Computed values

With HSE06 on r²SCAN geometries, we obtain for Be on Ga's site at the As core of the Lomer edge dislocation in GaAs in F-43m (Burgers vector 1/2⟨110⟩, line along ⟨110⟩, glide plane (001), core structure: 5/7 ring, one defect per 16.0 Å of line) (remark: not checked against measurements; the crystal between the cell's cores is strongly sheared) a ground-state charge of the core-segregated defect, Fermi level 47% of the gap above the valence band edge of -1 e and a most stable charge state in the bulk with the Fermi level 47% of the way up the gap of -1 e. Calculations on the gas-phase protolysis Sc(NH2)Cl2 + NH3 → Sc(NH2)2Cl + HCl with collision-limit rate theory on ωB97M-V//ωB97X-D3(BJ) (remark: this method missed its lab check on rates; no saddle was found, and the real rate may be far lower; the pair may be trapped as a complex) yield a common logarithm of an upper bound on the second-order rate coefficient in cm³ molecule⁻¹ s⁻¹ at 100 °C in the infinite-pressure limit of -24.2, a common logarithm of an upper bound on the second-order rate coefficient in cm³ molecule⁻¹ s⁻¹ at 200 °C in the infinite-pressure limit of -20.9, a common logarithm of an upper bound on the second-order rate coefficient in cm³ molecule⁻¹ s⁻¹ at 300 °C in the infinite-pressure limit of -18.8 and a common logarithm of an upper bound on the second-order rate coefficient in cm³ molecule⁻¹ s⁻¹ at 400 °C in the infinite-pressure limit of -17.3. Calculations on the splitting of adsorbed CH2CH into adsorbed CH2C and one hydrogen adatom on the silicon-terminated (210) face of HfSi (axis lengths b < c < a) with optB88-vdW//rev-vdW-DF2 (remark: not checked against measurements) yield a reaction energy for separately adsorbed reactants and products of 0.21 eV. Calculations on a C atom (bonded to 3 H and N; C-N 1.46 Å) of intact adsorbed Zr(NMe2)4 on pristine monoclinic ZrO2(-111) (coverage 0.75 per nm²) with r²SCAN ΔSCF on r²SCAN+rVV10 geometries (remark: its lab check passed, but had no case like this; at best metastable, as a reacted form is lower) yield a C 1s BE (vs. E_vac of the adsorbate-free surface, one-point calibration to experiment) of 290.69 eV. Calculations on [Zn(C3H4N2)3(H2O)3]2+ (solvent: water) (octahedral, singlet, ligand bound by 3 ring N, protonated at ring N ×3; ligand, in any protonation state: imidazole) with B3LYP-D4/C-PCM with 12 explicit outer waters yield an average Zn–N bond distance to the ligand ring of 2.107 angstrom, a ⟨r(Zn–OH2)⟩ of 2.228 angstrom, a number of solute–outer water hydrogen bonds with the solute as donor of 8 and a total number of HBs accepted from the outer solvating waters of 1. Calculations on the recoil ejection of Al(OH2) from the surface of AlN(0001) terminated by OH on 75 % and H2O on 25 % of the top-layer Al atoms (kick along the outward normal to the group Al(OH2) as a whole, which has 3 Al-N bonds to the surface and whose Al lies 2.36 Å below the highest atom, 1.00 nm² cell at 0 K) with RPBE on r²SCAN geometries (remark: not checked against measurements) yield an E_removal (neutral Al(OH2) to infinite separation, unrelaxed) of 13.30 eV. With HISS, we obtain for a Ti-for-Si substitution next to a H interstitial in β-trisilicon tetranitride in P63/m (net spin 0 μB at charge +1 and 1 μB at charge 0, in a metastable form at charge 0) (remark: such barriers missed their lab check, and real ones can be far lower) an electron capture barrier from Marcus theory (initial charge state +1) of 2.27 eV, a classical barrier for hole capture at charge state 0 (configuration-coordinate diagram) of 1.26 eV and a hole capture barrier from Marcus theory (initial charge state 0) of 1.15 eV. With DFT-HSE06, we obtain for As on Si's site next to Hf on Si's site in alpha-quartz SiO2 in P3221 (charge 0, spin 1/2, about C1 symmetry, nucleus: Hf with 5 O at 1.91 to 2.84 Å, part of the defect, 3.24 Å from the atom with the most spin) (remark: this charge is never the stable one; the isotropic part lacks core polarization) a ¹⁷⁷Hf isotropic hyperfine parameter a_iso of 1.00 MHz and a ¹⁷⁷Hf anisotropic hyperfine parameter b (A∥ = a + 2b) of 0.20 MHz. With transition-state theory on r²SCAN+rVV10, we obtain for the reaction Nb-O + H2 → Nb-H + H-O of one molecule with one Nb-O bond in Nb2O5 in non-crystalline form (at one 3.99 Å bond picked for a low transition state, with the attacked Nb bonded to 6 O, and the leaving O to 2 Nb at angles of 55° and 167° to the bond) (remark: not checked against measurements; a learned potential made the glass; other bonds change too; may be several orders of magnitude too high; the search is unsure in glasses with a metal; reducing the cations instead may be far more favourable; the attacked bond doesn't fully break; no tunnelling or back reaction) a log10(k/s⁻¹) at 25 °C, with the molecule already next to the bond of 2.4. Calculations on the TS of the ligand exchange SnH3Cl(g) + BH3(g) → SnH4(g) + BH2Cl(g) (singlet path) with ωB97X-D3(BJ) yield an imaginary-mode wavenumber (magnitude) of 211 cm⁻¹, a bond length d_Sn–B of the additional bond between the two reacting species of 2.59 angstrom, a Mayer bond order of the additional Sn–B bond between the two reactants of 0.21 and a Hirshfeld fragment charge (first reactant) of 0.23 e. Calculations on an O atom (bonded to 2 Ga and 1 Zn; 2.90 Å from the defect) at interstitial H (charge +1; as a hydroxyl; nearest metals Ga at 2.3 Å, Ga at 2.4 Å, Ga at 2.6 Å, Ga at 3.3 Å and Ga at 3.3 Å) in amorphous gallium-zinc oxide (2:1 Ga:Zn) with HSE06 on r²SCAN geometries (remark: such values missed their lab check; a learned potential made the glass) yield a ¹⁷O quadrupolar coupling constant C_Q of 6.16 MHz. With r²SCAN+rVV10 on rev-vdW-DF2 geometries, we obtain for an ordered monolayer of the phosphonic acid C12H24F3O3P (R-PO(OH)2 → RPO3H* + ½ H2, R = 12,12,12-trifluorododecyl) on bare Ir(111) substrate (3.14 molecules per nm², 1 per cell) (remark: not checked against measurements; a thicker slab probably binds a little more strongly) an average reaction energy per adsorbate (uncoated surface and gas as reference, negative = favourable) of -2.49 eV. With harmonic transition-state theory on RPBE//rev-vdW-DF2, we obtain for the reaction SiH3Cl* → SiH3* + Cl* on Si-terminated Mo3Si(110) precovered with 3.0 CO per nm² (1.35 nm² cell) a log10 of the forward rate constant in s⁻¹ at 200 °C of 9.3, a log10 of the forward rate constant in s⁻¹ at 300 °C of 9.9, a log10 of the forward rate constant in s⁻¹ at 400 °C of 10.3, a lg(k_rev/s⁻¹) at 300 °C, site-normalised, unit coverages of 10.4 and a base-10 logarithm of the reaction probability per incident gas molecule at 300 °C, if not blocked by the layer of -0.6. Calculations on the reaction Al-O + H2 → Al-H + H-O of one molecule with one Al-O bond in Al3O3N in non-crystalline form (mean over 2 typical bonds) with r²SCAN on r²SCAN+rVV10 geometries (remark: barely checked against measurements; a learned potential made the glass; probably about 0.2 eV too low, to judge by coupled cluster on molecules; the search is unsure in glasses with a metal; the molecule may have easier ways to react; at some sites the attacked bond doesn't fully break) yield a TS energy (relative to the isolated molecule and bare glass) of 2.63 eV. Calculations on the reaction H* + H* → H2(g) (recombinative desorption; both atoms leave one Si atom) with both atoms from the first of two neighbouring top atoms that aren't dimerised (SiH-H and SiH-H) on hydrogen-terminated Si(001)-2×1 surface, in-plane strain +3.0% (positive = tensile) (2.51 nm² cell) with rev-vdW-DF2//r²SCAN+rVV10 (remark: r2SCAN+rVV10 missed its lab check on barriers; the saddle may be that of another motion) yield an activation energy (largest minimum-to-saddle rise) of 1.87 eV and a back-reaction barrier (largest minimum-to-saddle climb) of 0.15 eV. With HSE06-D3(BJ)//r²SCAN+rVV10, we obtain for the etch step *In + *OH + HF(g) + H2O(g) → *In-F + H2O(g) + H2O(g) (HF turning OH into H2O, with H2O as the proton's relay) on hydroxylated bixbyite In2O3(111) with 3.4 bridging OH per nm² (1.78 nm² cell) a computed initial thin-slab band gap including surface states of 2.70 eV, a slab valence band maximum (VBM) including surface states, relative to vacuum, before reaction of -6.47 eV, a lowest unoccupied level of the slab relative to the vacuum level before reaction of -3.77 eV, a computed thin-slab E_gap incl. surface states after reaction and desorption of any volatile product of 2.70 eV, a highest occupied eigenvalue of the reacted slab, referenced to the vacuum level, with no gas-phase products present of -6.69 eV and a lowest unoccupied eigenvalue of the reacted slab, referenced to the vacuum level, with no gas-phase products present of -4.00 eV. Calculations on a neutral Si atom on Ga's site in adsorbate-free GaAs(110) at an in-plane lattice strain of −3.0% (1.27 nm² cell) with HSE06-D3(BJ)//r²SCAN+rVV10 (remark: r2SCAN+rVV10 missed its lab check; its electronic state is in doubt) yield a total-energy difference E_2nd layer − E_6th layer of -0.53 eV and an energy of the atom in the fourth layer relative to the sixth layer of -0.26 eV. Calculations on a Zn atom (bonded to 3 O; to 4 O without the defect; 1.34 Å from the defect) at an O vacancy with one H 3.7 Å away (charge -1; as H on metal; the missing O was bonded to 4 Zn; the metals nearest to the vacant site are Zn at 1.3 Å, Zn at 1.7 Å, Zn at 1.7 Å, Zn at 2.8 Å and In at 3.3 Å) in amorphous indium-zinc oxide (1:3 In:Zn) with DFT-r2SCAN (remark: not checked against measurements; a learned potential made the glass; it may ionize in a larger cell; metals trap two of the electrons, and in HSE06 such forms are almost never as stable as charge +1; includes a lasting rearrangement of the glass; without the cell's charged background, about 0.2 eV higher per unit of positive charge; with the core hole its sign may differ) yield an initial-state zinc 1s core-electron binding energy minus its mean value in the film without defects of 0.65 eV and a change in the atom's initial-state Zn 1s binding energy on introducing the defect of 0.67 eV. Calculations on randomly distributed Ag_W substitutional defects in wolfram (W) in Im-3m (12.0 per 100 lattice sites) with r²SCAN on PBEsol geometries yield an electronic density of states at the Fermi energy, N(E_F) of 0.49 states/(eV atom). With DFT-r2SCAN, we obtain for an extra Ir atom in organosilicate glass (SiCOH) with one methyl group to three Si (charge +1, mean over cells) (remark: not checked against measurements; the glass is a bond-switching model; a saddle is unconfirmed; a lower path may be missing; an electronic state is unsure) an E_m for migration 10 Å away from the lowest-energy site of 4.25 eV. Calculations on a B-for-O substitution in zirconium(IV) silicate (ZrSiO4) in I41/amd with r²SCAN with HSE06 band edges yield a 0–0 transition energy for hole capture starting from charge state +2 of 3.54 eV, a relaxation energy for hole capture in charge state +2 of 1.75 eV, an avg. phonon energy (h⁺ capture at q = +2) of 76 meV, a lower-bound estimate of the Huang–Rhys parameter S for hole trapping in charge state +2 of 23.2, a classical energy barrier for hole capture by multiphonon emission at charge +2 of 0.45 eV and an emission FWHM at 300 K for hole capture in charge state +2 of 0.90 eV. With DFT-r2SCAN, we obtain for a Zn atom (neighbours O at 1.95, 1.95 and 2.04 Å; H at 1.58 Å; nearest metal Ga at 2.71 Å; 1.58 Å from the defect) at an O vacancy holding one H (charge 0; as H on metal; the missing O was bonded to 1 Ga and 3 Zn; nearest metals Zn at 1.8 Å, Ga at 1.9 Å, Zn at 1.9 Å, Zn at 2.0 Å and Zn at 3.7 Å) in amorphous gallium-zinc oxide (1:1 Ga:Zn) (remark: not checked against measurements; a learned potential made the glass; it may ionize in a larger cell; the isotropic part lacks core polarization; this form is never the stable one in HSE06) a ⁶⁷Zn isotropic hyperfine parameter A_iso of 51.9 MHz, a ⁶⁷Zn hyperfine coupling A_xx (smallest-magnitude principal value) of 48.5 MHz, a principal ⁶⁷Zn hyperfine coupling constant of intermediate magnitude of 49.9 MHz and a ⁶⁷Zn HFC tensor principal value of greatest magnitude of 57.3 MHz. Calculations on a single S adatom on bare CoSi2(111), ending in a Si-Co-Si trilayer with rev-vdW-DF2 (remark: the same calculation in r2SCAN+rVV10 missed its lab check on barriers) yield a ΔE_hop, easy direction of 0.373 eV. With HSE06 on r²SCAN geometries, we obtain for an O atom (bonded to 2 In and 2 Zn; 2.70 Å from the defect) at interstitial H (charge -1; as H on metal; nearest metals Zn at 1.6 Å, Zn at 1.8 Å, Ga at 2.5 Å, Zn at 3.1 Å and In at 3.2 Å) in amorphous indium gallium zinc oxide with an atomic ratio of In:Ga:Zn = 1:3:6 (remark: such values missed their lab check; a learned potential made the glass; usually not the lowest form at this charge) a ¹⁷O quadrupolar coupling constant C_Q of 3.91 MHz.